{"compound": "YNi3Si2", "space_group": "P6/mmm", "system": "(20-21) surface", "method": "r²SCAN", "workfunction [eV]": 4.0}
{"compound": "β-MoB", "space_group": "Cmcm", "system": "(111) surface", "method": "r²SCAN+rVV10", "workfunction [eV]": 4.8}